Calculated properties

* in-plane Co diffusion at the Cu(111)/TiN(111) coincidence interface (N-terminated TiN), 4:3 lattice match, 30° rotation, strains of -2.4% and -2.4% in TiN: RPBE (remark: the same calculation in r2SCAN missed its lab check; an idealized interface) ΔE_sub of Co relative to the most stable Co state there 0.00 eV, E(Co_Cu + V_Cu pair) − E(most stable Co state there) 0.17 eV
* cobalt interfacial diffusion at the coincidence-lattice interface of Cu(111) against Al-terminated Al2O3(0001) in its α phase, 13:4 lattice match, 13.9° rotation, strains of -4.2% and -4.2% in Al2O3: DFT-r2SCAN (remark: this method missed its lab check; an idealized interface; the cell's two interfaces act on each other across the thin layer) ΔE_sub of Co relative to the most stable Co state there 0.00 eV, energy penalty for Co as an interstitial or interstitialcy relative to its most stable state there 0.57 eV
* Co diffusion along the coincidence interface of Cu(111) with O-terminated α-quartz SiO2(0001), matched at 4:1 surface cells, rotated by 0°, SiO2 strained by 2.8% and 2.8%: DFT-PBEsol (remark: the same calculation in r2SCAN missed its lab check; an idealized interface) ΔE_sub of Co relative to the most stable Co state there 0.00 eV, E(Co_Cu + V_Cu pair) − E(most stable Co state there) 0.12 eV, energy penalty for Co as an interstitial or interstitialcy relative to its most stable state there 0.74 eV